First-principles data

rev-vdW-DF2 run on CH3OH* on Mo(110) at an EtCp precoverage of 2.3 nm⁻², supercell area of 1.75 nm² finished: maximum C–H bond distance in the adsorbate = 1.11 Å, d(C–O) in the adsorbate = 1.43 Å, d(O–H) in the adsorbate = 0.99 Å